## (11-20)-oriented hexagonal TiVMo2N4 surface in P-6m2, #187, 4.2 Å film
r2SCAN meta-GGA results
N(E) within ~0.2 eV of E_F: 0.656 states/eV per atom